[r2SCAN on r2SCAN+rVV10 geometries] amorphous La2O3, reaction La-O + HBr → La-Br + H-O of one molecule with one La-O bond, at one 2.41 Å bond picked as typical, with the attacked La bonded to 6 O, and the leaving O to 4 La at angles of 95°, 98° and 110° to the bond (remark: the same calculation in r2SCAN+rVV10 missed its lab check on reaction energies; a learned potential made the glass; other bonds change too; the search is unsure in glasses with a metal; the molecule falls apart with no barrier; the attacked bond doesn't fully break): reaction energy relative to the gas-phase molecule and the pristine glass (negative = exothermic) = -0.77 eV
[r2SCAN+rVV10] hydrogenated amorphous silicon carbide (a-SiC:H, 42 at.% H, Si40C44H60 cell), reaction Si-Si + CH3OH → Si-OCH3 + H-Si of one molecule with one Si-Si bond, for a typical Si–Si bond of 2.38 Å, with 3 C and 1 Si neighbors on the attacked atom and 3 C and 1 Si on the leaving atom, whose other bonds make angles of 97°, 109° and 115° with this bond (remark: this method missed its lab check on reaction energies; the glass is a bond-switching model; other bonds change too): reaction energy relative to the gas-phase molecule and the pristine glass (negative = exothermic) = 0.77 eV